IrIn8Bi2 [P-1] | DFT-r2SCAN | formation energy -0.07 eV per atom
Mn2Sb3Te [Pm] | DFT-r2SCAN | formation energy -0.18 eV per atom